AgTiF6 [P-1], (001) surface, ending in half a plane of Ag over 2 F / r2SCAN / outward shift δz of outer Ag atoms with respect to mid-slab -2.21 Å
InPb<sub>8</sub>Rb<sub>5</sub> [R-3m], (0001) face, a half-occupied layer of Rb termination above Pb / r2SCAN / outward shift δz of outer Rb atoms with respect to mid-slab -0.91 Å
Hf4NbC5 [R-3m], (10-110) surface, ending in Hf4NbC5 over Hf4NbC5 / r2SCAN / outward shift δz of outer Hf atoms with respect to mid-slab -0.07 Å / outward shift δz of outer Nb atoms with respect to mid-slab -0.23 Å
CaInPd [Pnma], (001) face, In termination above Pd / r2SCAN / outward shift δz of outer In atoms with respect to mid-slab -0.08 Å
Ba<sub>3</sub>P<sub>4</sub>O<sub>13</sub> (barium tetrapolyphosphate) [P-1], (2-10) face, O termination above O (out of 3 O), 2 O (out of 3 O) and 3 O / r2SCAN / outward shift δz of outer O atoms with respect to mid-slab 0.06 Å
AuMn [P4/mmm], (110) face, AuMn termination above AuMn / r2SCAN / outward shift δz of outer Au atoms with respect to mid-slab -0.05 Å / outward shift δz of outer Mn atoms with respect to mid-slab 0.02 Å
Al<sub>4</sub>Ge<sub>2</sub>La<sub>2</sub>Ni [I4/mmm], (101) face, Al termination above Ge / r2SCAN / outward shift δz of outer Al atoms with respect to mid-slab -0.23 Å
Al<sub>2</sub>F<sub>2</sub>GeO<sub>4</sub> [Pnma], (010) face, F termination above AlO / r2SCAN / outward shift δz of outer F atoms with respect to mid-slab 0.87 Å
antipolar orthorhombic zirconium(IV) oxide, (112) face, O termination above 2 O / r2SCAN / outward shift δz of outer O atoms with respect to mid-slab -0.10 Å
ScTaN2 [P63/mmc], (10-11) surface, ending in half a plane of Sc over Ta / r2SCAN / outward shift δz of outer Sc atoms with respect to mid-slab -0.13 Å
La<sub>3</sub>Ni<sub>2</sub>O<sub>7</sub> (LNO327) [Cmcm], (201) face, Ni termination above La and 2 O / r2SCAN / outward shift δz of outer Ni atoms with respect to mid-slab -0.32 Å
WSb2O6 [P-1], (001) surface, ending in 4 O over 4 Sb / r2SCAN / outward shift δz of outer O atoms with respect to mid-slab 0.03 Å
AsSe<sub>3</sub>Si [R-3], (10-17) face, Se termination above Se (out of SiSe), Si (out of SiSe), Se, As and Se / r2SCAN+rVV10 / outward shift δz of outer Se atoms with respect to mid-slab -0.26 Å
CuWO<sub>4</sub> (cupric tungstate) [P-1], (100) face, O termination above O, CuW, O, O and O / r2SCAN / outward shift δz of outer O atoms with respect to mid-slab 0.07 Å
LaAg3Al2 [P6/mmm], (11-21) surface, ending in half a plane of Ag over LaAg2Al2 / r2SCAN / outward shift δz of outer Ag atoms with respect to mid-slab -0.52 Å
HfIrMgRh [F-43m], (100) face, a half-occupied layer of MgHf termination above RhIr / r2SCAN / outward shift δz of outer Mg atoms with respect to mid-slab 0.03 Å / outward shift δz of outer Hf atoms with respect to mid-slab -0.30 Å
Ba<sub>2</sub>F<sub>2</sub>Te [I4/mmm], (103) face, F termination above Ba / r2SCAN+rVV10 / outward shift δz of outer F atoms with respect to mid-slab -0.05 Å
Sr2Ni(PO4)2 [P21/c], (100) surface, ending in half a plane of Sr2O2 over PO / r2SCAN+U / outward shift δz of outer Sr atoms with respect to mid-slab -0.23 Å / outward shift δz of outer O atoms with respect to mid-slab 0.08 Å
In7GeIrO8 [F-43m], (110) surface, ending in half a plane of In4O2 over O / r2SCAN / outward shift δz of outer O atoms with respect to mid-slab -0.07 Å / outward shift δz of outer In atoms with respect to mid-slab -0.27 Å
Cr<sub>2</sub>(SO<sub>4</sub>)<sub>3</sub> (chromic sulphate) [R-3], (0001) face, CrO<sub>3</sub> termination above 3 O / r2SCAN+U / outward shift δz of outer O atoms with respect to mid-slab -0.18 Å / outward shift δz of outer Cr atoms with respect to mid-slab -0.98 Å
B<sub>2</sub>CaO<sub>6</sub>Sr<sub>2</sub> [C2/m], (001) face, Sr termination above 2 O / r2SCAN / outward shift δz of outer Sr atoms with respect to mid-slab -0.15 Å
MoO<sub>6</sub>Ta<sub>2</sub> [C2/m], (110) face, O termination above O and Ta / r2SCAN / outward shift δz of outer O atoms with respect to mid-slab -0.05 Å
NbSc<sub>2</sub> [C2/m], (100) face, ScNb termination above Sc / r2SCAN / outward shift δz of outer Nb atoms with respect to mid-slab -0.19 Å / outward shift δz of outer Sc atoms with respect to mid-slab -0.08 Å
BeHf [Cmcm], (010) face, Hf termination above Be / r2SCAN / outward shift δz of outer Hf atoms with respect to mid-slab -0.14 Å
R-diniobium pentoxide, (311) face, a half-occupied layer of O termination above a half-occupied layer of Nb, a half-occupied layer of O and O / r2SCAN / outward shift δz of outer O atoms with respect to mid-slab 0.19 Å
In<sub>6</sub>S<sub>7</sub> (hexaindium heptasulfide) [P2<sub>1</sub>/m], (10-2) face, In termination above 2 S / r2SCAN / outward shift δz of outer In atoms with respect to mid-slab -0.38 Å
AsBBa<sub>3</sub>O<sub>3</sub> [P6<sub>3</sub>/mmc], (0001) face, a half-occupied layer of As termination above Ba / r2SCAN / outward shift δz of outer As atoms with respect to mid-slab -0.34 Å
F<sub>8</sub>Mg<sub>2</sub>Pd [C2/m], (021) face, F termination above MgF<sub>2</sub> / r2SCAN / outward shift δz of outer F atoms with respect to mid-slab 0.24 Å
Ba<sub>3</sub>C<sub>3</sub>N<sub>3</sub>Rh [P6<sub>3</sub>/m], (0001) face, Ba3C3N3Rh termination above Ba3C3N3Rh / r2SCAN / outward shift δz of outer Ba atoms with respect to mid-slab -0.07 Å / outward shift δz of outer Rh atoms with respect to mid-slab -0.20 Å / outward shift δz of outer C atoms with respect to mid-slab 0.00 Å / outward shift δz of outer N atoms with respect to mid-slab -0.01 Å
FSbSe<sub>2</sub>Sr [P4/nmm], (100) face, FSbSe2Sr termination above FSbSe2Sr / r2SCAN+rVV10 / outward shift δz of outer Sr atoms with respect to mid-slab -0.13 Å / outward shift δz of outer Sb atoms with respect to mid-slab 0.03 Å / outward shift δz of outer F atoms with respect to mid-slab 0.11 Å
AlErPt [Pnma], (101) face, ErPt termination above Er / r2SCAN / outward shift δz of outer Pt atoms with respect to mid-slab -0.26 Å / outward shift δz of outer Er atoms with respect to mid-slab -0.08 Å
SrAs3 [C2/m], (11-1) surface, ending in As over As and Sr / r2SCAN+rVV10 / outward shift δz of outer As atoms with respect to mid-slab 0.00 Å